DFT results

1. InGa3P2As2 (#8), (010) face, 10.0 Å film: DFT (PBEsol) mean distance to the nearest neighbour 2.388 Å, distance between the film's outermost nuclei 8.534 Å, shortest distance between two atoms 2.316 Å
2. CuO (copper monoxide), (101) thin film, about 8 Å thick, with Se for the outermost O: DFT (PBEsol) mean distance to the nearest neighbour 1.966 Å, height between the outermost atoms 7.941 Å, distance from a replaced site to the nearest atom of the rest of the film 2.242 Å